At the r2SCAN+rVV10 level, SiMeCl3 adsorbed on bare monoclinic HfO2(-111) (non-dissociative adsorption, θ = 0.76 nm⁻²) (remark: at best metastable, as a reacted form is lower in r2SCAN+rVV10) shows a minimum Cl-Hf distance between adsorbate Cl and surface Hf of 2.64 Å, a minimum Si-O distance between adsorbate Si and surface O of 1.71 Å, a largest Δd(Si-Cl) on adsorption of 0.205 Å, a largest Δd(Si-C) on adsorption of 0.028 Å and a largest Δd(C-H) on adsorption of 0.002 Å.